{"compound": "SiHCl₂–Cl bond-breaking step SiHCl₃* → SiHCl₂* + Cl* on Si-terminated Mo₃Si(110) with 3.0 CO nm⁻² preadsorbed", "system": "1.35 nm² cell", "method": "optB88-vdW//rev-vdW-DF2", "remark": "the same calculation in rev-vdW-DF2 missed its lab check on clean surfaces' barriers; any barrier to entering the layer is left out; DFT didn't follow the whole path", "transition-state energy relative to the gas-phase reactant [eV]": -0.53}
{"compound": "baddeleyite-type hafnium oxide", "system": "nearest-neighbor Sn_Hf–Nᵢ pair, in its lowest form at each charge", "method": "DFT-r2SCAN", "remark": "the supercell may bias an open shell's anisotropy; not checked against measurements", "lowest eigenvalue of the elastic dipole tensor in charge state 0 (positive for lattice expansion) [eV]": -3.5, "second-largest principal component of the elastic dipole tensor for charge state 0 (positive if the defect expands the lattice) [eV]": 9.5, "largest principal value of the elastic dipole tensor in charge state 0 (positive for lattice expansion) [eV]": 14.1}
{"compound": "a-In–Ga–Zn–O with cation ratio In:Ga:Zn = 4:2:3", "system": "metal with a share of the trapped electrons at an O vacancy (charge 0)", "method": "HSE06 ΔSCF on r²SCAN geometries", "remark": "not checked against measurements; a learned potential made the glass; some sites may ionize in a larger cell; some sites include a lasting rearrangement of the glass", "In 3d XPS binding-energy shift from the element's average in the defect-free film (mean over 24 In-occupied sites) [eV]": -0.38, "In 3d XPS binding-energy shift from the element's average in the defect-free film (lowest of 24 sites occupied by In) [eV]": -1.06, "In 3d core-level binding energy shift relative to the In average in the defect-free film (maximum over 24 sites where the atom is In) [eV]": 0.08, "In 3d ΔBE spread (1σ over the 24 selected sites that are In) [eV]": 0.27, "In 3d BE shift vs. the defect-free film's In mean (average of the 4 sites with 3 O as bonded neighbors) [eV]": -0.24, "In 3d BE shift vs. the defect-free film's In mean (average of the 13 sites with 4 O as bonded neighbors) [eV]": -0.38}
{"compound": "sublimation 1/4 Ag4(C6H14PSSe)4(s) → AgC6H14PSSe(g) (C6H14PSSe has SMILES CC(C)P(=S)([Se-])C(C)C)", "system": "molecular crystal, space group P21/c, 4 formula units per primitive cell, an ordered model of a disordered crystal", "method": "rev-vdW-DF2", "remark": "this method missed its lab check on differences between like compounds; this functional's sublimation energies depend on the pseudopotentials", "static sublimation energy without vibrational contributions [kJ/mol]": 220.6, "sublimation enthalpy at 298 K from the static energy with a −2RT correction [kJ/mol]": 215.6}